Crystal & Space group & Functional & Result \\
\hline
triclinic MnC₆H₂O₄N₂·2H₂O & P1̄ & r2SCAN+rVV10 & mean Mn spin magnetic moment including the spin polarization it induces 5 μ_B \\
Cu$_3$GeO$_4$ & No. 121 & r2SCAN+U & wavelength of the reflectance dip 630 nm; reflectance at the dip minimum 8 % \\